Calculated properties

Crystal	Space group	System	Functional	Remark	Result
HfZr₃TiN₅	R3m, No. 160	substitutional niobium on the hafnium site, substituted fraction x = 1/4	DFT (r2SCAN)	-	N(E) within ~0.4 eV of EF 0.338 states/eV per atom
TiCo₂NiSi₂	Pmc2₁, No. 26	substitutional aluminum on the silicon site (next to 5 Co, 3 Ni, 2 Si and 2 Ti), dopant: Al, 25%	DFT-PBEsol	-	N(E) within ~0.4 eV of EF 0.675 states/eV per atom
A15 Mo₃Re	-	-	DFT-PBEsol	-	N(E) within ~0.4 eV of EF 0.795 states/eV per atom
NbSiC₂	P3m1, No. 156	-	MS2	-	N(E) within ~0.4 eV of EF 0.256 states/eV per atom
NbW2MoSe8	P3m1	-	PBE+D3(BJ)	-	N(E) within ~0.4 eV of EF 0.221 states/eV per atom
SnSi5	P-3m1	-	DFT (r2SCAN)	-	N(E) within ~0.4 eV of EF 0.064 states/eV per atom
CoNiSi₄	P4/mmm, No. 123	substitutional platinum on the nickel site, substituted fraction x = 1/4	DFT-PBEsol	-	N(E) within ~0.4 eV of EF 0.202 states/eV per atom
PdNiGeSi	P2₁/m, No. 11	neutral germanium-on-palladium antisite, periodic cell with 32 atoms	DFT-PBEsol	-	N(E) within ~0.4 eV of EF 0.368 states/eV per atom
Hf₂Zr₂CN₃	P3̄m1, No. 164	-	DFT (LDA)	-	N(E) within ~0.4 eV of EF 0.264 states/eV per atom
CuNiCo₄S₈	F4̄3m, No. 216	-	DFT-PBEsol	-	N(E) within ~0.4 eV of EF 0.521 states/eV per atom; energy of mixing ΔE_mix (reference states: CuCo₂S₄ and NiCo₂S₄, both in space group Fd3̄m) 4.873 meV/atom
In3Sn	I4/mmm	-	DFT-PBE	doubtful	N(E) within ~0.4 eV of EF 0.466 states/eV per atom
TaMoS3Se	P3m1	neutral S vacancy (site 3 of 3), 24-atom cell	r2SCAN+rVV10	-	N(E) within ~0.4 eV of EF 0.217 states/eV per atom
BaSrAl₇Ga	Cm, No. 8	-	DFT-PBE	-	N(E) within ~0.4 eV of EF 0.289 states/eV per atom; energy of mixing ΔE_mix (reference states: BaSrGa₈ and BaSrAl₈, both in space group C2/m) -7.846 meV/atom
Nb₂AlC MAX phase	P6₃/mmc, No. 194	substitutional hafnium on the niobium site, substituted fraction x = 1/16	DFT (r2SCAN)	-	N(E) within ~0.4 eV of EF 0.336 states/eV per atom
Cu₃Se₂	Cm, No. 8	substitutional chlorine on the selenium site, substituted fraction x = 1/12	DFT-PBE	doubtful	N(E) within ~0.4 eV of EF 0.511 states/eV per atom
YHfNi₄	F4̄3m, No. 216	-	revPBE	-	N(E) within ~0.4 eV of EF 0.744 states/eV per atom
Ag₃Cu₃Sn₂	Pmm2, No. 25	substitutional palladium on the silver site (site 2 of 2), -0.75% biaxial strain in the (100) plane (indexed on the ordered cell), 1 in 12	DFT (r2SCAN)	-	N(E) within ~0.4 eV of EF 0.248 states/eV per atom
NbMoSe4	P-6m2	Cl substituting for Se (next to 3 Nb), 1 in 16	GFN1-xTB (tight binding)	doubtful: it relaxed to a cell whose proportions differ from the given one's by over 8%	N(E) within ~0.4 eV of EF 0.472 states/eV per atom
TaNb₄VN₆	Amm2, No. 38	-	DFT (r2SCAN)	-	N(E) within ~0.4 eV of EF 0.202 states/eV per atom; energy of mixing ΔE_mix (reference states: TaNb₅N₆ and TaV₅N₆, both in space group P6̄2m) 16.50 meV/atom
Li3Zn	Fm-3m	-	rSCAN	-	N(E) within ~0.4 eV of EF 0.403 states/eV per atom
TiMoN	I4̄m2, No. 119	substitutional carbon on the nitrogen site (next to 2 Mo and 4 Ti), 25% C doping, +0.8% biaxial strain in the (001) plane	DFT-PBE	-	N(E) within ~0.4 eV of EF 0.696 states/eV per atom
Si₃C	P3m1, No. 156	-	GFN1-xTB (tight binding)	-	N(E) within ~0.4 eV of EF 0.113 states/eV per atom
Al₂CS	R3̄m, No. 166	neutral sulfur vacancy defect, periodic cell with 28 atoms	DFT-PBE	doubtful: the average over energy may be far from the value at the Fermi level itself, and can even change the other way	N(E) within ~0.4 eV of EF 0.058 states/eV per atom
alpha-titanium	-	neutral interstitial oxygen atom, periodic cell with 36 atoms	DFT-PBEsol	-	N(E) within ~0.4 eV of EF 1.218 states/eV per atom
BiSb₃Te₆	Cm, No. 8	neutral antimony vacancy defect (site 2 of 3), periodic cell with 30 atoms	DFT (r2SCAN)	-	N(E) within ~0.4 eV of EF 0.239 states/eV per atom
WVS₂Se₂	P3m1, No. 156	-	r2SCAN+D3(BJ)	-	N(E) within ~0.4 eV of EF 0.183 states/eV per atom; spin polarization around the Fermi energy -43.16 %; maximum site-projected spin moment 1.035 Bohr magnetons
SnPtTe₄	P2/m, No. 10	-	DFT-PBEsol	-	N(E) within ~0.4 eV of EF 0.403 states/eV per atom
AgCuAl	Imm2, No. 44	substitutional cadmium on the aluminum site, dopant: Cd, 11.1%	DFT (LDA)	-	N(E) within ~0.4 eV of EF 0.233 states/eV per atom
MgSnAs2	R3m	In substituting for Mg, 25% In	DFT-PBEsol	-	N(E) within ~0.4 eV of EF 0.168 states/eV per atom
ZrTi₂TaSi₈	Pmm2, No. 25	substitutional antimony on the silicon site (site 4 of 8), dopant: Sb, 3.12%	DFT (LDA)	-	N(E) within ~0.4 eV of EF 0.389 states/eV per atom
δ-titanium(III) nitride	-	substitutional oxygen on the nitrogen site, substituted fraction x = 1/16	DFT-PBEsol	-	N(E) within ~0.4 eV of EF 0.398 states/eV per atom
Ag₃Cu₂In	P6̄m2, No. 187	neutral copper-on-silver antisite (next to 12 Ag), periodic cell with 24 atoms	DFT-PBE	-	N(E) within ~0.4 eV of EF 0.294 states/eV per atom